DFT results

formula	system	functional	remark	result
SnSSe over SnSe₂ (S, Sn and Se planes from the bottom up) at the AbC AcB/AbC BaC midpoint stacking	sites lettered from the bottom, anions in capitals, strained to a common lattice	HSE06-D3(BJ) on r²SCAN+rVV10 geometries	not checked against measurements	electrostatic potential jump from the vacuum below to the vacuum above 283.2 mV
bilayer of PtSSe (Se-Pt-S from the bottom) on H-MoTe2 in AbA AbC stacking	sites lettered from the bottom, anions in capitals, strained to a common lattice	HSE06-D3(BJ) on r²SCAN+rVV10 geometries	not checked against measurements	electrostatic potential jump from the vacuum below to the vacuum above -805.9 mV
SnSSe/HfSe₂ van der Waals bilayer in AbC CbA stacking, upper SnSSe layer with S facing HfSe₂, Se facing vacuum and Sn in between	sites lettered from the bottom, anions in capitals, strained to a common lattice	HSE06-D3(BJ) on r²SCAN+rVV10 geometries	not checked against measurements	electrostatic potential jump from the vacuum below to the vacuum above 369.0 mV
bilayer of H-MoSTe (Te-Mo-S from the bottom) on MoSe2 midway between AbA BcB and AbA CaC stacking	sites lettered from the bottom, anions in capitals, strained to a common lattice	HSE06-D3(BJ) on r²SCAN+rVV10 geometries	not checked against measurements	electrostatic potential jump from the vacuum below to the vacuum above -1497.6 mV
AbC/AcB structure of antiparallel (AP) bilayer CaI₂	sites lettered from the bottom, anions in capitals	r²SCAN+rVV10	not checked against measurements	electrostatic potential jump from the vacuum below to the vacuum above -8.6 mV; difference in mean electrostatic potential at the atomic sites (upper layer minus lower) -9.5 mV; net number of electrons transferred per unit area from the lower layer to the upper layer 0.17 ×10¹² cm⁻²
PtSSe (S-Pt-Se from the bottom) on ZrS₂ bilayer midway between AbC AbC and AbC BcA stacking	sites lettered from the bottom, anions in capitals, strained to a common lattice	rev-vdW-DF2	not checked against measurements	electrostatic potential jump from the vacuum below to the vacuum above 692.4 mV
bilayer of boron phosphide on MoSSe (Se-Mo-S from the bottom) midway between AbA Ba and AbA Cb stacking	sites lettered from the bottom, anions in capitals, strained to a common lattice	rev-vdW-DF2	not checked against measurements	electrostatic potential jump from the vacuum below to the vacuum above -527.0 mV
bilayer of GaSe-type Ga2SSe (Se-Ga-Ga-S from the bottom) on SnS2 midway between AbC AbbA and AbC BccB stacking	sites lettered from the bottom, anions in capitals, strained to a common lattice	rev-vdW-DF2	not checked against measurements	electrostatic potential jump from the vacuum below to the vacuum above -152.4 mV